Calculated properties

We ran rev-vdW-DF2//r2SCAN+rVV10 on the reaction O-Ga(NMe2)2* + H → O-Ga(NMe2)* + HNMe2 (ligand's removal by a hydrogen atom; following O-H* + Ga(NMe2)3 → O-Ga(NMe2)2* + HNMe2; the grafted Ga is bonded to one O and one OH of the surface) on α-cristobalite SiO2(101) with single silanols (one OH per surface Si) at 4.9 per nm² (1.63 nm² cell) (remark: not checked against measurements) and found that its E_ads before reaction (negative = bound) is -0.10 eV, its reaction energy after desorption of the gaseous product, relative to the separated reactants is -1.05 eV, its ΔE_rxn from the separated reactants to the adsorbed products, prior to desorption is -1.90 eV and its energy required to desorb the gaseous product is 0.85 eV.